monoclinic YScO2(O2) (Cm, #8), (201)-oriented surface | r2SCAN | surface energy σ: 1.04 J m⁻²